Calculated properties

1. beta-Ga2O3 (space group C2/m), Mg on Ga's site, charge -1, at a 6-fold site of Ga, Cs symmetry: PBEsol at r²SCAN's lattice average distance between the defect Mg atom and 3 neighboring O atoms 2.014 angstrom